Simulation summary

GGA-PBEsol predicts that ordered Al0.25Ga0.75N (P-43m) has a ΔE_mix vs. F-43m GaN and F-43m AlN of 1.420 meV/atom. GGA-PBEsol gives ordered Al0.75Ga0.25N (P-43m) (remark: doubtful: it includes the strain energy of another functional's geometry) a ΔE_mix vs. F-43m GaN and F-43m AlN of 1.373 meV/atom.